Simulation summary

WC gives a two-dimensional crystal of ordered Sn0.5Ge0.5Sb2Te4 an E_vac − E_VBM of 4.8 eV.